HSE06 on r2SCAN+rVV10 geometries gives a free-standing (010) film of 6 cation layers cut from polar orthorhombic (Pca21) Hf0.5Zr0.5O2 (polar axis c, Hf and Zr in alternate planes, 1×2 cell, bare) (remark: not checked against measurements; it may have no barrier to the lower form; only metastable) a surface energy (mean of both faces) of 1.83 J m-2, an energy with respect to the bulk monoclinic (P21/c) phase of 571.6 meV per cation and a magnitude of the vacuum-level offset between the two faces of 0.00 eV. one-shot HSE06 on r2SCAN+rVV10 orbitals and geometries gives a free-standing (101) film of 5 cation layers cut from tetragonal (P42/nmc) HfO2 (indexed on a 3.6 × 3.6 × 5.2 Å cell, with 1 H2O taken up on each face per 45 Å² cell) (remark: the same calculation in r2SCAN+rVV10 missed its lab check) a surface energy (mean of both faces, relative to the crystal and free H2O at 0 K) of 0.61 J m-2 and an E_ads per H2O on the clean slab (negative if exothermic) of -1.664 eV.